| Formula | Symmetry | System | Functional | Result |
|---|---|---|---|---|
| tetragonal Cs₃Au₂Br | P4/mmm | - | PBEsol | elastic Debye temperature θD 115.9 K |
| orthorhombic MgHg₂S₃ (010) | Imm2 | d_slab = 18.4 Å | optB86b-vdW | ionization potential 6.14 eV |